DFT results

Q: What does r2SCAN+U give for V3P6O20 (C2221, #20)?
A: The electron density of states mass is 14 m_e, the effective density of conduction states at 300 K is 1.4e+21 per cm³, the distance to the next conduction band of its spin is 0.00 eV, the distance to the conduction bottom of the other spin is 0.91 eV, the hole mass is 22 m_e and the hole density of states mass is 8.5 m_e.

Task: estimate the r2SCAN+rVV10 result for C22H30O4S2Si2 (P-1, #2).
Answer: elastic constant (C45) 0.5 GPa, elastic constant (C46) -1.3 GPa and elastic constant (C56) -0.1 GPa